First-principles data

HSEsol run on K2CuPbN6O12 (Fmmm) finished: largest spin moment on one atom = 0.662 μB